First-principles data

transition-state theory on RPBE//r2SCAN+rVV10 run on OH-covered amorphous SiO₂ (4.1 nm⁻²), etch step (*O)2SiF(OH) + HF(g) + HF(g) → (*O)2SiF2 + HF(g) + H2O(g) (HF replacing OH, with a second HF as the proton's relay), at a site where one Si atom starts bonded to F at 1.59, O at 1.59, O at 1.61, O at 1.63 Å, 1.45 nm² cell (remark: r2SCAN+rVV10 missed its lab check on barriers; one patch of a glass that a learned potential made; one site of one small amorphous model; the products lie above the transition state; the reference surface relaxed to a lower form; the surface is metastable, as it has a lower form) finished: log10 k_ads→TS (s⁻¹) at 25 °C, adsorbed state as reactant = -0.1, log10 k_ads→TS (s⁻¹) at 250 °C, adsorbed state as reactant = 4.9
harmonic transition-state theory on rev-vdW-DF2 run on surface reaction CH₂C(NH₂)NH₂_ads → CH₂C(NH)NH₂_ads + H_ads on NiSi(111), Ni/Si termination (remark: this method missed its lab check on barriers; the surface itself rearranges) finished: decadic logarithm of the forward rate coefficient in s⁻¹ at 200 °C = 7.0, decadic logarithm of the forward rate coefficient in s⁻¹ at 300 °C = 8.0, decadic logarithm of the forward rate coefficient in s⁻¹ at 400 °C = 8.7, 300 °C reverse rate constant per site at unit coverages, log10(k/s⁻¹) = 2.6, log10 of the fraction of gas-phase collisions with the surface that lead to reaction at 300 °C = 0.0
r2SCAN+rVV10 run on a shorted capacitor of polar (Pca21) ZrO2 (001) between Ta-ended TaC(111) electrodes, 8 cation planes thick, rock-salt TaC strained to fit the film, abrupt single-domain model, polarization counted from cubic fluorite, planes counted from the interface that the polarization points away from (remark: not checked against measurements) finished: mean net Bader charge on the cations of cation layer 7 = 2.67 e, mean net Bader charge on the cations of cation layer 8 = 2.19 e
r2SCAN run on wurtzite GaN with Zn on 12.5% of the cation sites and W on 4.17% of the cation sites, stress-free, one quasi-random Ga40Zn6W2N48 cell (remark: the same calculation in r2SCAN+rVV10 missed its lab check) finished: ε_xx^∞ (x ⊥ c) = 5.84, ε_∞,∥ = 6.12
optB88-vdW//rev-vdW-DF2 run on cyclic CH₂CH₂CH₂CH₂CHCH adsorbed on the Ru(101̄1) surface (remark: the same calculation in rev-vdW-DF2 missed its lab check on binding energies) finished: Gibbs free energy change on adsorption (harmonic) at 200 °C and 10 Pa = -0.38 eV, Gibbs free energy change on adsorption (harmonic) at 300 °C and 10 Pa = -0.11 eV, Gibbs free energy change on adsorption (harmonic) at 400 °C and 10 Pa = 0.15 eV
r2SCAN+rVV10 on rescaled PBEsol geometries run on Ni [Fm-3m], solute Cd on the (100) surface, unreconstructed, with the step along [011], on the vicinal (9 -1 1) surface with terraces 11.0 Å wide, one Cd per 7.3 Å of step, with Cd in place of a step-edge Ni atom finished: local magnetic moment on Cd = 0.0 μB
HSE06 run on O-site N in amorphous In-Ga mixed oxide ([In]:[Ga] = 1:5), at an O site originally bonded to Ga at 1.82 Å, Ga at 1.85 Å, In at 2.13 Å (remark: a learned potential made the glass; not checked against measurements, and a related check on crystals missed; a single hole may be bound too weakly; one site in one model) finished: (+1/0) CTL below the CBM = 1.55 eV, (0/−1) CTL below the CBM = 1.08 eV, (+1/0) CTL above the VBM = 1.48 eV, (0/−1) CTL above the VBM = 1.96 eV
B3LYP-D4/C-PCM run on sixth intermediate in the aqueous cleavage of the Si-O bond of Si(NH2)2(OH)-OSiH3 (a cluster model of silicon oxynitride) by water (helped by H3PO4), 3 further explicit waters, etchant at 1 mol/L, associative path; at this point: adduct finished: Si-O bond distance (bond to the leaving group) = 1.718 Å
PBEsol + Boltzmann transport with a constant relaxation time run on 1T'-tantalum ditelluride [C2/m], r2SCAN structure, axes b < c < a (remark: the same calculation in r2SCAN missed its lab check on Hall coefficients for a constant mean free path; without dispersion, so weakly bound layers or chains may lie too far apart; so anisotropic that a polycrystal's value can lie far from the mean) finished: orientationally averaged weak-field ordinary Hall coefficient at 295 K = -3.09 ×10⁻¹⁰ m³/C
rev-vdW-DF2 run on gaseous ZnC4H12N2, the monomer of Zn4(C2H7N2)4(Et)4 (C2H7N2 has SMILES CN(C)[NH-]), from the crystal with space group P21/c, 4 formula units per primitive cell finished: dipole moment magnitude = 0.54 D
r2SCAN+rVV10 on rescaled rev-vdW-DF2 geometries run on Br in place of one Si atom 0.6 Å below the Si-terminated hexagonal MoSi2(10-11) surface, Br relaxes off the site (remark: the same calculation in rev-vdW-DF2 missed its lab check on pure metals) finished: Br-for-Si substitutional energy with μ(Br) = E(HBr, gas) − ½E(H₂, gas) and μ(Si) = E(solid Si) per atom = -0.50 eV, segregation energy E_seg with respect to the same type of site at a depth of 4.5 Å (negative if this site is favoured) = -5.07 eV
r2SCAN run on InGaZnO₄ (amorphous), In atom (bonded to 6 O at 2.06 to 2.34 Å), defect-free, quenched sample 4 (remark: such values missed their lab check, which had only other elements; a learned potential made the glass) finished: C_Q (e²qQ/h) of ¹¹⁵In = -261 MHz, η_Q = 0.53
rev-vdW-DF2 run on HCN on the Sc/Si-terminated ScSi(010) surface (c < a < b setting) (remark: this method missed its lab check) finished: energy of adsorption (negative = exothermic) = -1.78 eV, formation energy relative to CH₄(g), NH₃(g) and H₂(g) = 1.43 eV
r2SCAN run on scandium-doped wurtzite GaN (12.5% of cation sites), stress-free, one quasi-random Ga42Sc6N48 cell, single domain (remark: not checked against measurements) finished: stress-form piezoelectric constant (e33) = 1.01 C/m2, stress-form piezoelectric constant (e31) = -0.45 C/m2, stress-form piezoelectric constant (e15) = -0.27 C/m2, e31,eff of a substrate-clamped thin film = -0.78 C/m2
r2SCAN+rVV10//rev-vdW-DF2 run on SiCl₃N(CH₃)₂ adsorbed on RhSi(011) (MnP type, b < a < c setting) with Si termination (remark: the same calculation in rev-vdW-DF2 missed its lab check on binding energies) finished: Gibbs free energy change on adsorption (harmonic) at 200 °C and 10 Pa = 0.28 eV, Gibbs free energy change on adsorption (harmonic) at 300 °C and 10 Pa = 0.57 eV, Gibbs free energy change on adsorption (harmonic) at 400 °C and 10 Pa = 0.85 eV
r2SCAN run on amorphous In-Ga-Zn oxide (In:Ga:Zn = 2:1:2), O atom (of those within 4 Å) whose 1s level changes most at interstitial H (charge -1) (remark: such values missed their lab check; a learned potential made the glass; some sites aren't minima in HSE06; some sites include a lasting rearrangement of the glass; most sites probably have a lower form) finished: ¹⁷O NMR quadrupolar coupling magnitude abs(C_Q), averaged over the 3 sites with 1 O–In and 3 O–Zn bonds each = 2.96 MHz
ωB97M-V//ωB97X-D3(BJ) run on dissociation of MoClBr₄ into MoBr₄ and Cl in the gas phase (remark: not checked against measurements) finished: 0 K bond dissociation energy = 1.66 eV
PBE0-D3(BJ)//ωB97X-D3(BJ) run on the gas-phase dissociative ionization e⁻ + GeMe3(NHMe) → GeMe3 + NHMe⁺ (rearranged) + 2 e⁻ (remark: not checked against measurements) finished: thermodynamic threshold (T = 0 K) = 9.44 eV
ωB97M-V//PBE0-D3(BJ) run on gas-phase reaction [NiI2]2 → 2 NiI2 (remark: not checked against measurements; spin-contaminated; a ground state's spin is unsure) finished: ΔH_298K of dissociation = 134.4 kJ/mol, reaction free energy at 298 K and 1 bar = 85 kJ/mol, reaction free energy at 500 K and 1 bar = 50 kJ/mol, reaction free energy at 700 K and 1 bar = 15 kJ/mol
transition-state theory on HSE06-D3(BJ)//r2SCAN+rVV10 run on 2×1-reconstructed Si(001), otherwise H-terminated, reaction SiH3CH3(g) → SiH3* + CH3* (dissociative adsorption; SiH3 goes to the Ge atom and CH3 to the Si atom) at neighbouring atoms of two dimers in one row (bare Si and bare Ge), 2.36 nm² cell (remark: r2SCAN+rVV10 missed its lab check on barriers) finished: common logarithm of the barrier-crossing frequency per free site, in s⁻¹, from the gas at 1 Torr and 400 °C = -2.2, common logarithm of the barrier-crossing frequency per free site, in s⁻¹, from the gas at 1 Torr and 600 °C = -1.2, common logarithm of the barrier-crossing frequency per free site, in s⁻¹, from the gas at 1 Torr and 800 °C = -0.6, common logarithm of the barrier-crossing frequency per free site, in s⁻¹, from the gas at 1 Torr and 1000 °C = -0.2, log10 k_ads→TS (k in s⁻¹) at 400 °C = 4.2, log10 k_ads→TS (k in s⁻¹) at 600 °C = 6.0
ωB97M-V/C-PCM//B3LYP-D4 run on the aqueous oxidation of the Si-H bond of SiH2(GeH3)-H (a cluster model of SiGe) by HO2⁻, 3 further explicit waters, etchant at 1 mol/L, multistep oxidation (remark: this method missed its lab check) finished: G_rel of the reactant complex (RC) at 25 °C, with the infinitely separated reactants set to zero = 25.4 kJ/mol, first transition-state free energy referenced to the reactants at infinite separation (silicon–oxygen bond formation, 25 °C) = 28.9 kJ/mol, Gibbs free energy of the intermediate (adduct) relative to the separated reactants at 25 °C = -0.1 kJ/mol, relative free energy of the product complex (PC) at 25 °C, with the sum of the isolated reactants set to zero = -420.0 kJ/mol
r2SCAN-D4//ωB97X-D3(BJ) run on the gas-phase ion-pair formation e⁻ + TaCl4(acac) → TaCl4⁺ + acac⁻ + e⁻, acac: acetylacetonato (remark: not checked against measurements) finished: thermodynamic threshold (T = 0 K) = 8.71 eV
DD-PBE0 on HSE06 geometries run on theta-alumina, oxygen monovacancy, charge -1, spin 1/2, on the O site with 3 Al at a mean 1.79 Å, about Cs symmetry finished: spin population summed over all Al atoms = 0.69 electrons, spin population summed over all O atoms = 0.31 electrons
LAK on r2SCAN geometries run on non-crystalline In–Ga–Zn oxide with [In]:[Ga]:[Zn] = 3:1:2, In atom (bonded to 6 O; 3.80 Å from the defect) at an O vacancy holding two H (charge +2; as one H on metal and a hydroxyl; the missing O was bonded to 2 In, 1 Ga and 1 Zn; nearest metals In at 2.0 Å, In at 2.2 Å, Ga at 2.2 Å, Zn at 2.9 Å and Ga at 3.4 Å) (remark: such values missed their lab check, which had only other elements; a learned potential made the glass; the sign means little, as η is near 1) finished: C_Q (e²qQ/h) of ¹¹⁵In = 376 MHz
r2SCAN + transition-state theory with r2SCAN vibrations run on Mo vacancy on Mo/Si-terminated A15 Mo3Si(100), ideal cut, lowest-energy termination (remark: this method missed its lab check on pure metals' adatoms) finished: log10 of the defect diffusion coefficient in cm²/s at 300 °C along the faster of two orthogonal surface directions = -14.7, log10 of the surface mass-transport diffusion coefficient times surface layer thickness (δD_s, cm³/s) at 100 °C, faster of two perpendicular in-plane axes, stoichiometric crystal = -40.5, log10 of the surface mass-transport diffusion coefficient times surface layer thickness (δD_s, cm³/s) at 300 °C, faster of two perpendicular in-plane axes, stoichiometric crystal = -29.0, log10 of the surface mass-transport diffusion coefficient times surface layer thickness (δD_s, cm³/s) at 400 °C, faster of two perpendicular in-plane axes, stoichiometric crystal = -25.9
B2GP-PLYP-D3(BJ)//ωB97X-D3(BJ) run on reaction MgBr(g) → Mg(g) + Br(g) (remark: not checked against measurements) finished: 0 K bond dissociation energy = 2.67 eV
r2SCAN run on beta-silicon nitride, titanium–hydrogen complex (Ti_Si–Hᵢ), charge -1, Cs symmetry, local vibrational mode: the 6th highest of 8, mostly of atoms other than the defect's H, in a phonon gap (remark: its lab check passed, but had no case like this) finished: harmonic frequency = 801 cm⁻¹, harmonic wavenumber after ¹⁴N → ¹⁵N isotope substitution at an N site 2.12 Å from the defect H atom = 790 cm⁻¹
PBEsol run on polar orthorhombic (Pca21) ZrO2 with Sc on 9.38% of the cation sites and V on 9.38% of the cation sites, stress-free, one quasi-random Zr26Sc3V3O64 cell, single domain, axis 1 the long one and 3 along the polarization as counted from fluorite (remark: not checked against measurements; functionals disagree widely) finished: stress-form piezoelectric constant (e33) = -1.02 C/m2
r2SCAN+rVV10//rev-vdW-DF2 run on Mo(321) with adsorbed CH₃Br (remark: the same calculation in rev-vdW-DF2 missed its lab check on binding energies) finished: Gibbs free energy change on adsorption (harmonic) at 200 °C and 10 Pa = -0.08 eV, Gibbs free energy change on adsorption (harmonic) at 300 °C and 10 Pa = 0.13 eV, Gibbs free energy change on adsorption (harmonic) at 400 °C and 10 Pa = 0.34 eV
HSE06 (relaxed in HSE06) run on H_i defect in amorphous In-Ga oxide, cation ratio In:Ga = 3:1 (remark: a learned potential made the glass; the activation energy is too high, to judge by measurements) finished: standard deviation over samples of the long-range migration barrier from the deepest site, charge +1 = 0.17 eV
r2SCAN on r2SCAN+rVV10 geometries run on clean Ir(111), Sn atom (in Cl3Sn; bonded to 3 Cl, and to Ir of the surface) of reacted SnCl4 (split into Cl3Sn (on Ir) and Cl (on Ir)), coverage 0.98 per nm² (remark: other products may be lower) finished: ground-state Bader charge of Sn = 1.07 e, final-state Bader charge of Sn, including the core-hole charge = 1.11 e, core-hole-induced increase in the adsorbate's Bader electron count (overestimates CT) = 0.90
r2SCAN run on non-crystalline In–Ga–Zn oxide with [In]:[Ga]:[Zn] = 4:1:1, O atom (bonded to 3 In and 1 Zn; 2.47 Å from the defect) at an O vacancy (charge +2; the missing O was bonded to 4 In; nearest metals In at 2.3 Å, In at 2.3 Å, In at 2.5 Å, In at 2.6 Å and Ga at 3.7 Å) (remark: such values missed their lab check; a learned potential made the glass) finished: ¹⁷O quadrupolar coupling constant C_Q = -2.27 MHz, η_Q = 0.77